Simulation summary

aqueous-phase Ge–O bond cleavage by H2O in the Ge(OH)F₂-OSiH₃ model cluster for the oxide of SiGe, associative pathway in pure water, 3 extra explicit H2O; LC-ωPBE-D3(BJ)/SMD//B3LYP-D4 (remark: this method missed its lab check); Gibbs energy barrier at 25 °C (largest rise from the reactants or any minimum reached first, even off the path) 28.1 kJ/mol; log10 of the Eyring rate per bond in s⁻¹ (25 °C, in pure water) 7.9
breaking of the Si-N bond in a cluster model of SiCN, Si(CH₂SiH₃)(OH)₂-NHSiH₃, by H₃PO₄ with H₃O⁺ participation in the aqueous phase, microsolvated by 3 additional H2O, c(preassociated etchant) = 1 mol/L, associative path; PBE0-D3(BJ)/SMD//B3LYP-D4 (remark: this method missed its lab check; ωB97M-V's Si-N barriers are far below those from measured etch rates); Gibbs energy barrier at 25 °C (largest rise from the reactants or any minimum reached first) 39.7 kJ/mol; log10 of the Eyring rate per bond in s⁻¹ (25 °C, 1 mol/L of preassociated etchant) 5.8
acid hydrolysis of the Si–O bond in the SiO₂ cluster model Si(OH)₂F-OSi(OH)₃ by aqueous H₃O⁺, 6 added explicit waters, c(etchant) = 1 mol/L, along the associative path; r2SCAN-D4/SMD//B3LYP-D4 (remark: this method missed its lab check; probably too high, as the hydronium must stay beside the bond); Gibbs energy barrier at 25 °C (largest rise from the reactants or any minimum reached first) 52.1 kJ/mol; log10 of the Eyring rate per bond in s⁻¹ (25 °C, 1 mol/L of etchant) 3.7
W–N bond scission by HF(aq) in the WO₂(OH)-NHWO₂OH cluster model of an oxidized W nitride surface, 3 extra explicit H2O, [etchant] = 1 M, incoming ligand coordinates to the metal first; r2SCAN-D4/SMD//B3LYP-D4 (remark: this method missed its lab check; the metal has fewer neighbors than in many solids, so may react far more easily than its film; the metal may hold too few waters; ωB97M-V's barriers on metals are below measured ones; forms with a further bridge, which can be much lower, were left out); Gibbs energy barrier at 25 °C (largest rise from the reactants or any minimum reached first) 10.0 kJ/mol; log10 of the Eyring rate per bond in s⁻¹ (25 °C, 1 mol/L of etchant) 11.0
the aqueous cleavage of the Ge-O bond of Ge(OH)3-OSiH3 (a cluster model of SiGe's oxide) by OH⁻, 6 further explicit waters, etchant at 1 mol/L, associative path; r2SCAN-D4/SMD//B3LYP-D4 (remark: this method missed its lab check); Gibbs energy barrier at 25 °C (largest rise from the reactants or any minimum reached first) 29.8 kJ/mol; log10 of the Eyring rate per bond in s⁻¹ (25 °C, 1 mol/L of etchant) 7.6
the aqueous cleavage of the Si-O bond of Si-OH at a corner of the cage Si4O6, whose other corners bear H (a cluster model of SiO2) by HF, 3 further explicit waters, etchant at 1 mol/L, associative path; ωB97M-V/SMD//B3LYP-D4 (remark: this method missed its lab check); Gibbs energy barrier at 25 °C (largest rise from the reactants or any minimum reached first) 44.8 kJ/mol; log10 of the Eyring rate per bond in s⁻¹ (25 °C, 1 mol/L of etchant) 5.0; log10 of the second-order Eyring rate constant per bond in L mol⁻¹ s⁻¹ (25 °C, dilute limit) 5.0
attack of aqueous OH⁻, accompanied by N(CH₃)₄⁺, that breaks the Ge–Ge bond of the Ge cluster model GeH(GeH₃)₂-GeH₃, explicit solvation by 3 extra waters, 1 molar etchant in preassociated form, direct channel, not via an adduct; PBE0-D3(BJ)/SMD//B3LYP-D4 (remark: this method missed its lab check; ωB97M-V's barriers for Ge and SiGe are far above those from measured etch rates); Gibbs energy barrier at 25 °C (largest rise from the reactants or any minimum reached first) 100.9 kJ/mol; log10 of the Eyring rate per bond in s⁻¹ (25 °C, 1 mol/L of preassociated etchant) -4.9
oxidation of the Zn–Se bond in the ZnSe cluster model Zn(OH)(H₂O)₂-SeH by H₂O₂ in aqueous solution, microsolvated by 3 additional H2O, c(etchant) = 1 mol/L, oxidation in multiple steps; LC-ωPBE-D3(BJ)/SMD//B3LYP-D4 (remark: this method missed its lab check; the metal has fewer neighbors than in many solids, so may react far more easily than its film; the metal may hold too few waters; ωB97M-V's barriers on metals are below measured ones); Gibbs energy barrier at 25 °C (largest rise from the reactants or any minimum reached first) 142.3 kJ/mol; log10 of the Eyring rate per bond in s⁻¹ (25 °C, 1 mol/L of etchant) -12.1
the aqueous cleavage of the Si-As bond of SiF3-AsH2 (a cluster model of arsenic-doped silicon) by water, 3 further explicit waters, in pure water, associative path; LC-ωPBE-D3(BJ)/SMD//B3LYP-D4 (remark: this method missed its lab check); Gibbs energy barrier at 25 °C (largest rise from the reactants or any minimum reached first) 41.4 kJ/mol; log10 of the Eyring rate per bond in s⁻¹ (25 °C, in pure water) 5.5
Ge-O bond breaking by H2O in the water-solvated Ge(OH)₃-OGe(OH)₃ cluster model of GeO₂, no explicit water beyond the model, etchant concentration 1 mol·L⁻¹, secondary associative path (not the lowest found); PBE0-D3(BJ)/SMD//B3LYP-D4 (remark: this method missed its lab check); Gibbs energy barrier at 25 °C (largest rise from the reactants or any minimum reached first) 104.5 kJ/mol
aqueous acid etch step on an oxidized Ge nitride surface (cluster GeF₃-NHGe(OH)₃, Ge-N bond hydrolyzed with H₃O⁺), 3 added explicit waters, c(etchant) = 1 mol/L, along the associative path; ωB97M-V/C-PCM//B3LYP-D4 (remark: this method missed its lab check; probably too high, as the hydronium must stay beside the bond); Gibbs energy barrier at 25 °C (largest rise from the reactants or any minimum reached first, even off the path) 54.6 kJ/mol; log10 of the Eyring rate per bond in s⁻¹ (25 °C, 1 mol/L of etchant) 3.2
Si–Br bond scission by HF₂⁻(aq) in the Si(SiH₃)₃–Br cluster representing a halogen-etched Si surface, no added explicit waters, c(etchant) = 1 mol dm⁻³, via an associative pathway; r2SCAN-D4/SMD//B3LYP-D4 (remark: this method missed its lab check; rough, as its top isn't a saddle; with so few waters the barrier may be far off); Gibbs energy barrier at 25 °C (largest rise from the reactants or any minimum reached first) 21.4 kJ/mol; log10 of the Eyring rate per bond in s⁻¹ (25 °C, 1 mol/L of etchant) 9.0
the aqueous oxidation of the Ge-Si bond of GeH3-SiH3 (a cluster model of SiGe) by ClO⁻, 3 further explicit waters, etchant at 1 mol/L, an alternative to the lowest path found, multistep oxidation; ωB97M-V/SMD//B3LYP-D4 (remark: this method missed its lab check; the vibrations don't confirm a saddle; only the oxidant's O transfer was searched, and its Cl transfer may be much faster; ωB97M-V's barriers for Ge and SiGe are far above those from measured etch rates); Gibbs energy barrier at 25 °C (largest rise from the reactants or any minimum reached first) 62.8 kJ/mol
aqueous cleavage of the Ti-O bond of TiF₃-OSi(OH)₃ (a cluster model of a silicate of Ti) by acid hydrolysis with H₃O⁺, reactants plus 3 explicit H2O, etchant conc. 1 M, hydrolysis route; LC-ωPBE-D3(BJ)/SMD//B3LYP-D4 (remark: this method missed its lab check; the metal has fewer neighbors than in many solids, so may react far more easily than its film; the metal may hold too few waters; ωB97M-V's barriers on metals are below measured ones; forms with a further bridge, which can be much lower, were left out); Gibbs energy barrier at 25 °C (largest rise from the reactants or any minimum reached first) 50.1 kJ/mol; log10 of the Eyring rate per bond in s⁻¹ (25 °C, 1 mol/L of etchant) 4.0
NH₃-mediated Ge–Si bond hydrolysis in GeH(SiH₃)(OH)–SiH₃ (SiGe cluster model) in water, adduct-free direct alternative to the lowest reaction path identified, at 1 M etchant with 3 more explicit waters; PBE0-D3(BJ)/SMD//B3LYP-D4 (remark: this method missed its lab check; ωB97M-V's barriers for Ge and SiGe are far above those from measured etch rates); Gibbs energy barrier at 25 °C (largest rise from the reactants or any minimum reached first) 118.2 kJ/mol
H₂F₃⁻ etching step on Si(OH)₂-O in the Si(OH)₂O(SiH₂O)₄ ring model of SiO₂, cleaving its Si-O bond in water, 3 added explicit waters, c(etchant) = 1 mol/L, along the associative path; ωB97M-V/C-PCM//B3LYP-D4 (remark: this method missed its lab check); Gibbs energy barrier at 25 °C (largest rise from the reactants or any minimum reached first) 44.0 kJ/mol; log10 of the Eyring rate per bond in s⁻¹ (25 °C, 1 mol/L of etchant) 5.1